DFT results

[DFT-HSE06] orthorhombic BaSrFe2Co2P4 (space group C222), 2/2 superlattice: DOS within ~0.4 eV of EF = 0.279 states/eV per atom
[DFT-r2SCAN] tetragonal Ti2Si (space group I4/mcm): DOS within ~0.4 eV of EF = 0.562 states/eV per atom
[WC] orthorhombic AgAuCu2Co2Sn2 (space group Pmmm), 1/1 superlattice: DOS within ~0.4 eV of EF = 0.673 states/eV per atom
[DFT (LDA)] tetragonal Fe3AlSiGe (space group P4/mmm), 1/1 superlattice: DOS within ~0.4 eV of EF = 0.677 states/eV per atom
[DFT-r2SCAN] rhombohedral V4Pt (space group R-3m): DOS within ~0.4 eV of EF = 1.036 states/eV per atom
[DFT-r2SCAN] trigonal InSn (space group P-3m1), 2/2 superlattice: DOS within ~0.4 eV of EF = 0.509 states/eV per atom
[vdW-DF-cx] MoMnFeGa (space group F-43m): DOS within ~0.4 eV of EF = 0.599 states/eV per atom
[mBEEF] monoclinic MoAs2 (space group C2/m): DOS within ~0.4 eV of EF = 0.360 states/eV per atom
[DFT-r2SCAN] hexagonal Ru2BC (space group P-6m2), 3/3 superlattice: DOS within ~0.4 eV of EF = 0.352 states/eV per atom
[DFT-PBEsol] tetragonal K2AgF5 (space group P4/mmm): DOS within ~0.4 eV of EF = 0.433 states/eV per atom
[DFT-PBEsol] Co2Zn2SnGe (space group Amm2), 1 + 1 superlattice: DOS within ~0.4 eV of EF = 0.620 states/eV per atom
[PBEsol+SOC] Nb3Sb (space group Pm-3n): DOS within ~0.4 eV of EF = 0.761 states/eV per atom